formula & case & theory & remark & result \\
\hline
diamond (Fd-3m) with N on 3.12% of the C sites (5.5×10²¹ cm⁻³) & periodic array of neutral dopants, at the undoped r2SCAN lattice, site symmetry 3m, no spin-orbit coupling & TASK on r2SCAN geometries & not checked against measurements & M_tot per dopant 1 μ_B; local magnetic moment of N 0.18 μ_B; spin magnetic moment on the atoms coordinating N 0.43 μ_B \\
HfS2 (P-3m1) with Re replacing 4.17% of the Hf atoms, i.e. 6.2×10²⁰ Re atoms per cm³ & bulk layered material, ordered neutral dopants, lattice constants fixed at pristine r2SCAN+rVV10 values, SOC neglected & r2SCAN on r2SCAN+rVV10 geometries & not checked against measurements & M_tot per dopant 3 μ_B; local magnetic moment of Re 2.12 μ_B; spin magnetic moment on the atoms coordinating Re 0.23 μ_B \\
Pb-doped GaN (P63mc, 6.25% of Ga sites substituted, 2.7×10²¹ cm⁻³) & periodically repeated neutral dopants, lattice constants fixed at the undoped r2SCAN values, no SOC & HSE06 on r2SCAN geometries & not checked against measurements; unreliable, as the coarse k-mesh may polarize the carriers falsely; its carriers are neither clearly free nor bound & M_tot per dopant 0.82 μ_B; local magnetic moment of Pb 0.19 μ_B; spin magnetic moment on the atoms coordinating Pb 0.49 μ_B \\
Mn-doped Si (Fd-3m, 7.7×10²⁰ cm⁻³, 1.56 at.% substitutional Mn) & ordered neutral dopants, r2SCAN lattice parameters of the pristine host, site symmetry -43m, spin-orbit coupling neglected & DFT-r2SCAN & not checked against measurements & M_tot per dopant 3 μ_B; local magnetic moment of Mn 3.51 μ_B; spin magnetic moment on the atoms coordinating Mn -0.32 μ_B \\